Calculated properties

When WHfTiS6 (space group #149) is calculated with OFR2, the magnetization M is 0.20 μ_B/atom.
We ran DFT (PBEsol) on CrNbCN(11-20) (space group #160) (9.2 Å film) and found that its magnetization M is 0.12 μ_B/atom.
We ran DFT (PBEsol) on CaMnFeGe2(100) (space group #119) (5.8 Å film) and found that its magnetization M is 0.83 μ_B/atom.
We ran r²SCAN+rVV10 on an ultrathin sheet of Sn2NiF6 (space group #147) (1 layer) and found that its magnetization M is 0.22 μ_B/atom.
We ran DFT (r2SCAN) on the (110) surface of SrV3O8 (space group C2/m) (4.7 Å film) and found that its magnetization M is 0.08 μ_B/atom.
When W2Co3Pt4(100) (space group #12) (12.1 Å film) is calculated with vdW-DF2, the magnetization M is 0.20 μ_B/atom.
We ran r²SCAN+rVV10 on the (100) surface of Mn4GaAl5 (space group C2/m) (17.7 Å film) and found that its magnetization M is 1.23 μ_B/atom.
We ran DFT (PBEsol) on the (110) surface of UTi2O6 (space group C2/m) (10.3 Å film) and found that its magnetization M is 0.22 μ_B/atom.
We ran hybrid DFT (HSE06) on FeCuSbAsO6 (space group #146) and found that its magnetization M is 0.30 μ_B/atom.
We ran DFT (r2SCAN) on vanadium trifluoride(001) (space group #62) (7.8 Å film) and found that its magnetization M is 0.50 μ_B/atom.
We ran DFT (PBEsol) on the (110) surface of Fe5Co4Ni (space group P4/m) (8.8 Å film) and found that its magnetization M is 2.16 μ_B/atom.
When a (110)-oriented film of Co2Pt (about 7 Å thick ({100} on the underlying cubic axes)) is calculated with LDA (VWN), the magnetization M is 1.29 μ_B/atom.
When Eu2PBr (space group #166) is calculated with DFT (PBEsol), the magnetization M is 3.48 μ_B/atom.
We ran DFT (r2SCAN) on YMn2B2(100) (space group #139) (6.9 Å film) and found that its magnetization M is 0.91 μ_B/atom.
We ran v2-sregTM on VFeMnGeN (space group #69) and found that its magnetization M is 0.83 μ_B/atom.
We ran hybrid DFT (HSE06) on the (010) surface of SrVO3 (space group P21/m) (7.9 Å film) and found that its magnetization M is 0.20 μ_B/atom.
We ran DFT (PBEsol) on Pb2FeNbO6 (space group #225) and found that its magnetization M is 0.49 μ_B/atom.
We ran HSEsol on SrMnSb2 (space group #129) (remark: not the ground state) and found that its magnetization M is 1.19 μ_B/atom.
When Co3Ag2Cu2(11-20) (space group #160) (3.9 Å film) is calculated with DFT (PBEsol), the magnetization M is 0.79 μ_B/atom.
When Tl2MnBr6 (space group #225) is calculated with r²SCANh, the magnetization M is 0.33 μ_B/atom.
When Pd2NiF8 (space group C2/m) is calculated with HISS (remark: not the ground state; doubtful), the magnetization M is 0.00 μ_B/atom.
We ran hybrid DFT (HSE06) on CoPd(10-10) (space group #164) (6.8 Å film) and found that its magnetization M is 1.16 μ_B/atom.
We ran hybrid DFT (HSE06) on ScTiNi(10-10) (space group #189) (3.6 Å film) and found that its magnetization M is 0.50 μ_B/atom.
When an ultrathin sheet of Hf2ZrV2Se10 (space group #12) (1 layer) is calculated with DFT-LDA, the magnetization M is 0.15 μ_B/atom.